Simulation summary

2H-MoSe2 in P63/mmc, La on Mo's site by DD-RSH-CAM (remark: the carriers may be the host's own; not converged with the cell's size; less sure for a partly filled d or f shell; this method missed its lab check) -> trap level Et − Ev (0/-) 0.41 eV, trap depth Ec − Et (0/-) 0.98 eV